PBE+D3(BJ) gives S1 Se1 W1 in P3̄m1 (-1% strain applied along the [112̄0] axis) a strain averaged over the two transverse directions of 0.163 %. PBE gives ZnTlGaO4 in R3m (-2% uniaxial strain along [11-20]) a strain averaged over the two transverse directions of 0.701 %. r2SCAN gives C14 HfOs₂ (-0.75% strain applied along the [112̄0] axis) a strain averaged over the two transverse directions of 0.252 %. PBEsol gives NaLaHf2O6 in I-42m (+1% uniaxial strain along [001]) a strain averaged over the two transverse directions of -0.265 %.